First-principles data

monoclinic lead aluminum titanium oxide (PbAl$_{2}$TiO$_{6}$) (C2/c), neutral H$_\text{i}$ center, simulation box of 40 atoms by DFT (PBEsol) -> total magnetic moment per cell 1 Bohr magnetons, highest spin moment of any atom 0.139 Bohr magnetons